First-principles data

Formula, Space group, System, Functional, Remark, Result
adsorbate-free W (110) facet, -, "surface W atom (bonded to 10 W, and to Al of the adsorbate; level with the adsorbate-free surface's top heavy atom; one of 2 alike) beside reacted AlMe2Cl (split into C2H6Al (on W) and Cl (on W)), coverage = 0.88/nm2", r²SCAN on r²SCAN+rVV10 geometries, other products may be lower, "Bader charge on W in the ground state -0.39 e; W Bader charge (core-hole state, incl. hole charge) -1.01 e; initial-state W 4f7/2 CLS range over like atoms (max − min) 0.17 eV"
2H-tungsten diselenide, "P6₃/mmc, hexagonal", "Se vacancy, 2H polytype, at the measured lattice, charge 0, atom: W with 5 Se at 2.49 to 2.53 Å, 2.5 Å from the defect", r2SCAN meta-GGA, the vacancy's electrons may be shared out unevenly, ground-state Bader charge of W 0.91 e; W Bader charge variation ΔQ with respect to the perfect lattice -0.17 e